Computed values

* hydrogen (H) (#194): HSE06+D3 (remark: doubtful: two programs disagree under rVV10) volume 10.7 Å³/atom
* Cd2Mg2ZnSe5 (#160): LDA harmonic average of the effective mass of holes over crystal directions 0.321 m_e